First-principles data

Calculations on CaMgAg₅ (space group I4̄m2) with r2SCAN yield a net magnetic moment of 0.0 μB/atom.

With r²SCAN+U, we obtain for Fe₂OF₃ (space group Amm2) a net magnetic moment of 0.2 μB/atom.

With r²SCAN+rVV10, we obtain for MgHgIn₂ (space group P4/mmm) a net magnetic moment of 0.0 μB/atom.

With r²SCAN+U, we obtain for Cr₂TiV₂O₁₀ (space group Pc) a net magnetic moment of 0.0 μB/atom.

Calculations on EuTa₂O₆ (space group Pnma) with r2SCAN yield a net magnetic moment of 0.0 μB/atom.

With r²SCAN+U, we obtain for BaHfSe₃ (space group P6₃/mmc) a net magnetic moment of 0.0 μB/atom.

With HSE06, we obtain for fergusonite praseodymium orthoniobate (remark: 4f moments left out) a net magnetic moment of 0.0 μB/atom.

Calculations on YCu₃Be₂ (space group P6/mmm) with r2SCAN yield a net magnetic moment of 0.0 μB/atom.

With r²SCANh, we obtain for BeThO₃ (space group Pm3̄m) a net magnetic moment of 0.0 μB/atom.

Calculations on Mg2Ga4Al (space group I4/mmm) with r2SCAN yield a net magnetic moment of 0.0 μB/atom.

Calculations on Mg₄Si₆O₆N₆Te (space group P4̄3m) with r2SCAN yield a net magnetic moment of 0.0 μB/atom.

With r²SCAN+rVV10, we obtain for K₂HgTe (space group Fm3̄m) a net magnetic moment of 0.0 μB/atom.

With r2SCAN, we obtain for MoOsB₄ (space group P6̄m2) a net magnetic moment of 0.0 μB/atom.

Calculations on TaNiGa (space group Pnma) with r2SCAN yield a net magnetic moment of 0.0 μB/atom.

With r²SCAN+U, we obtain for AgCuCo₂O₄ (space group R3̄m) a net magnetic moment of 0.0 μB/atom.

With r²SCAN+U, we obtain for AgCuF₄ (space group P1̄) a net magnetic moment of 0.0 μB/atom.

With PBEsol, we obtain for Pd₂CuGa (space group I4/mmm) a net magnetic moment of 0.0 μB/atom.

With vdW-DF3-opt2, we obtain for Nd₂Ge₃Te₅Se₅ (space group Pmn2₁) (remark: 4f moments left out) a net magnetic moment of 0.0 μB/atom.

With r²SCAN+rVV10, we obtain for Po₅Te₄I (space group C2/m) a net magnetic moment of 0.0 μB/atom.

With r²SCAN+U, we obtain for CoCrB₂O₆ (space group C2/c) (remark: the magnetic order is undecided) a net magnetic moment of 0.3 μB/atom.

With r2SCAN, we obtain for Ruddlesden–Popper Sr₄Ru₃O₁₀ (space group Cmce) (remark: the magnetic order is undecided) a net magnetic moment of 0.4 μB/atom.

Calculations on InAlTe₂ (space group R3m) with r2SCAN yield a net magnetic moment of 0.0 μB/atom.

Calculations on ScSeS (space group P1̄) with r2SCAN yield a net magnetic moment of 0.0 μB/atom.

With r²SCAN+U, we obtain for fingerite (Cu₁₁V₆O₂₆) a net magnetic moment of 0.0 μB/atom.

With r2SCAN, we obtain for Zn5O4S (space group Pnma) a net magnetic moment of 0.0 μB/atom.

Calculations on Be₂Si₃CN₄ (space group C2) with HSE06 yield a net magnetic moment of 0.0 μB/atom.

With r2SCAN, we obtain for PdSi₃P₄ (space group Pmn2₁) a net magnetic moment of 0.0 μB/atom.

With r2SCAN, we obtain for pyrochlore neodymium tin oxide (remark: 4f moments left out) a net magnetic moment of 0.0 μB/atom.

Calculations on Ta₂Nb₂V₇Ge (space group P3̄m1) with r2SCAN yield a net magnetic moment of 0.0 μB/atom.

With r2SCAN, we obtain for DyZnGa (space group Pnma) (remark: 4f moments left out) a net magnetic moment of 0.0 μB/atom.

With r²SCAN+rVV10, we obtain for monoclinic dysprosium sesquioxide (space group C2/m) (remark: 4f moments left out) a net magnetic moment of 0.0 μB/atom.

Calculations on Mo₂Zn₃Ga (space group P6₃/mmc) with r2SCAN yield a net magnetic moment of 0.0 μB/atom.